DFT results

According to ωB97M-V//r²SCAN+rVV10, the reaction O-H* + Hf(NMe2)4 → O-Hf(NMe2)3* + HNMe2 (Hf(NMe2)4 = tetrakis(dimethylamido)hafnium) at a full inhibitor layer of bis(dimethylamino)dimethylsilane (bound by SiMe2(NMe2)2 + H* → SiC4H12N* + C2H7N; 0.7 per nm²) on methylated amorphous SiO2 with 2.8 × 10¹⁴ Si-CH3/cm² and 1.4 × 10¹⁴ OH/cm² (SiOCH model) (A = 1.45 nm² per cell) (remark: not checked against measurements; one patch of a glass that a learned potential made; the slab may have a lower form; the top may be a constrained point on the way into the layer) has a TS energy relative to separated reactants of -0.36 eV.
According to r²SCAN+rVV10, the reaction MeSO3H → O3SMe* + H* (by O-H scission, opening one of the surface's Si-N bonds; MeSO3H = methanesulfonic acid) on amorphous Si3N4 with 4.3 NH2 and 4.3 NH per 100 Å² of surface (A = 1.16 nm² per cell) (remark: this method missed its lab check on barriers; a higher saddle may lie on the way; its edge-sharing tetrahedra may be unusually reactive; one patch of a glass that a learned potential made; the slab has a lower form) has a TS energy relative to separated reactants of -1.24 eV and a maximum activation energy from any minimum along the reaction path of 0.39 eV.
At the RPBE//r²SCAN+rVV10 level, the reaction SiMe2(NMe2)2 → SiMe2(NMe2)* + NMe2* (dissociative adsorption) on unpassivated TiN(100) surface (A = 1.16 nm² per surface cell) (remark: r2SCAN+rVV10 missed its lab check on barriers; crowded by its periodic images) shows a transition state energy with respect to the isolated reactants of 1.64 eV and an activation energy of the reverse reaction of 0.15 eV.
According to r²SCAN+rVV10, the reaction HfCp(NMe2)3 → Hf(C5H5)(NMe2)2* + NMe2* (HfCp(NMe2)3 = (cyclopentadienyl)tris(dimethylamido)hafnium) at a full inhibitor layer of N,N-dimethylaniline (bound by PhNMe2 → C8H10N* + ½ H2; 1.9 per nm²) on bare Ru(0001) (1.57 nm² cell) (remark: not checked against measurements; from a constrained structure, not a true saddle; the inhibitors move aside, over an unknown barrier) has a TS energy relative to separated reactants of 2.17 eV, an energy barrier with respect to the adsorbed state of 3.03 eV and a change in transition-state energy on inhibition, inhibited minus uninhibited, most favourable site on each surface of 4.65 eV.